{"compound": "amorphous InGaO_x (In/Ga = 2/1)", "system": "O atom (bonded to 3 In; 3.81 Å from the defect) at two interstitial H from a split H2 (charge 0; as one H on metal and a hydroxyl; the metals nearest to either H are In at 1.8 Å, Ga at 2.6 Å, In at 2.7 Å, In at 2.7 Å and In at 2.8 Å)", "method": "LAK on r²SCAN geometries", "remark": "such values missed their lab check; a learned potential made the glass", "¹⁷O QCC (C_Q) [MHz]": 4.90}
{"compound": "GaN", "system": "In_Ga-Ga_i pair, charge +3, atom: Ga with 4 N at 1.93 to 2.31 Å and 6 Ga at 2.38 to 2.63 Å, part of the defect", "method": "r²SCAN", "net Bader charge on Ga in the ground state [e]": 1.56, "Ga Bader charge variation ΔQ with respect to the perfect lattice [e]": -0.05}
{"compound": "SiC", "space_group": "P63mc", "system": "wurtzite structure, in shear on (0001) along [2-1-10], other stresses relaxed", "method": "r²SCAN", "true shear stress τ at γ = 1.4% [GPa]": 2.32, "true shear stress τ at γ = 3.5% [GPa]": 5.78, "true shear stress τ at γ = 7% [GPa]": 11.4, "true shear stress τ at γ = 10.5% [GPa]": 16.7, "true shear stress τ at γ = 14% [GPa]": 21.6, "true shear stress τ at γ = 17.5% [GPa]": 25.9}
{"compound": "gas-phase protolysis Rh(EtCp)(chd) + HCOOH → Rh(HCOO)(chd) + EtCpH", "system": "EtCpH: 1-ethylcyclopentadiene, chd: 1,3-cyclohexadiene", "method": "PW6B95-D3(BJ)//ωB97X-D3(BJ)", "remark": "the same calculation in ωB97M-V missed its lab check on transition metals' reaction enthalpies", "enthalpy change from reactants to products at 298 K [kJ/mol]": 98.0}
{"compound": "Ge", "system": "P_Ge-S_Ge pair, at the measured lattice, charge +1, atom: P with 3 Ge at 2.34 to 2.35 Å, part of the defect", "method": "r²SCAN", "net Bader charge on P in the ground state [e]": -0.55}
{"compound": "amorphous InGaO_x (In/Ga = 1/1)", "system": "O atom (bonded to 3 In; 3.27 Å from the defect) at an O vacancy (charge 0; the missing O was bonded to 3 In and 1 Ga; nearest metals Ga at 1.6 Å, In at 2.1 Å, In at 2.6 Å, In at 2.6 Å and Ga at 3.6 Å)", "method": "HSE06 on r²SCAN geometries", "remark": "such values missed their lab check; a learned potential made the glass", "¹⁷O QCC (C_Q) [MHz]": 4.55}
{"compound": "cubic ZnS", "system": "vacancy-mediated Cu diffusion on the Zn sublattice, path: the lowest for long-range travel, charge -3", "method": "HSE06", "remark": "the pair may not be bound; not checked against measurements", "E_mig [eV]": 1.21, "activation volume for migration (positive when the barrier increases with pressure) [Å³]": -1.3, "dE_m/dε for in-plane biaxial strain, (001) plane (ε > 0 in tension, min. over orientations) [meV/%]": -32, "rate of change of the diffusion barrier with equibiaxial tensile strain in the (001) plane, highest value over orientations [meV/%]": 79, "(∂Em/∂ε)_min over orientations, uniaxial stress along [110], tension positive [meV/%]": -16, "highest change in migration barrier per unit tensile strain over all orientations, uniaxial stress along [110] [meV/%]": 54}
{"compound": "HfO2:Ca,Ta (6.25 and 12.5 cat%, respectively) in the monoclinic P21/c phase", "system": "σ = 0, single SQS configuration, Hf26Ta4Ca2O64", "method": "r²SCAN+rVV10", "remark": "not checked against measurements", "tr(ε∞)/3": 4.64}